Computed values

## amorphous InGaZnO₄ surface at a coverage of 6.9 OH per nm², surface Ga atom (bonded to 3 O, and to F of the adsorbate; 1.5 Å below the adsorbate-free surface's top heavy atom) beside reacted NF3 (split into FNO (with O from the slab, with no bond to the surface), F (on Ga and Zn) and F (on Ga)), coverage 0.86 per nm²
r²SCAN ΔSCF on r²SCAN+rVV10 geometries results
remark: its lab check passed, but had no case like this; one small patch, and a learned potential made the glass; the surface is metastable, as it has a lower form; its calibration, in a metal, may not carry over; other products may be lower
core-level Ga 2p3/2 binding energy (from the vacuum level of the adsorbate-free surface, calibrated to one measured line): 1122.49 eV